reaction HCOOH* → HCO* + OH* on Ru(10-15) precovered with 2.4 Me-amd per nm², 1.69 nm² cell, Me-amd: N,N'-dimethylacetamidinate by optB88-vdW//rev-vdW-DF2 (remark: the same calculation in rev-vdW-DF2 missed its lab check on clean surfaces' barriers; the clean surface's cell may differ in width) -> energy of the transition state less that on the clean surface, both relative to the gas 0.24 eV
amorphous gallium zinc oxide with an atomic Ga:Zn ratio of 1:5, O atom (bonded to 4 Zn; to 5 Zn without the defect; 3.24 Å from the defect) at an O vacancy (charge 0; the missing O was bonded to 1 Ga and 2 Zn; nearest metals Zn at 1.6 Å, Zn at 1.6 Å, Ga at 2.4 Å, Zn at 2.7 Å and Zn at 2.8 Å) by r2SCAN (remark: such values missed their lab check; a learned potential made the glass) -> quadrupole coupling C_Q of ¹⁷O 4.19 MHz, field-gradient asymmetry η 0.70